Simulation summary

According to r²SCAN, triclinic Mg$_{2}$Zn$_{2}$SiN$_{4}$ in P-1 has a density of 4.34 g/cm³, an energy above competing phases of 16 meV/atom and a cohesive energy of 4.14 eV/atom. According to r²SCAN, Mn3FeGe3 in P-6c2 has a density of 7.03 g/cm³, an energy above competing phases of 102 meV/atom, a cohesive energy of 3.77 eV/atom and a states at Fermi level of 0.49 per eV per atom. According to r²SCAN, GaGeO3 in P-31m has a density of 5.08 g/cm³, an energy above competing phases of 44 meV/atom and a cohesive energy of 4.87 eV/atom. At the r²SCAN level, monoclinic OsNbO$_{4}$ in P2$_{1}$/c shows a density of 8.62 g/cm³, an energy above competing phases of 53 meV/atom, a cohesive energy of 6.34 eV/atom and a states at Fermi level of 0.22 per eV per atom. At the rev-vdW-DF2 level, hexagonal Mg$_{3}$Sb$_{2}$S in P-6m2 shows a density of 3.35 g/cm³ and a states at Fermi level of 0.286 per eV per atom. At the r²SCAN level, trigonal Zn$_{3}$MoO$_{5}$ in P3 shows a density of 6.11 g/cm³, an energy above competing phases of 109 meV/atom and a cohesive energy of 4.39 eV/atom. At the r²SCAN level, monoclinic palladium aluminate in C2/m shows a density of 5.16 g/cm³, an energy above competing phases of 58 meV/atom, a cohesive energy of 5.71 eV/atom and a states at Fermi level of 0.08 per eV per atom. At the r2SCAN+U+rVV10 level, monoclinic Co$_{2}$Sb$_{2}$O$_{5}$ in P2$_{1}$/c shows a density of 5.58 g/cm³ and an energy above competing phases of 80 meV/atom.